Calculated properties

formula  symmetry  method  result
Lu2AsTe  P63/mmc  r2SCAN+rVV10  bulk modulus B0 82 GPa
LaP  P63/mmc  r2SCAN  shear modulus μ 44 GPa; E 110 GPa